HSE06 hybrid DFT predicts that Ba3LaRu2O9 (P6_3/mmc) has a computed band gap of 1.49 eV.

GW (G₀W₀@r²SCAN) gives 15R-ZnS a computed band gap of 3.75 eV. When ZnS (phase not stated) is measured, the band gap is 3.8 eV (298 K).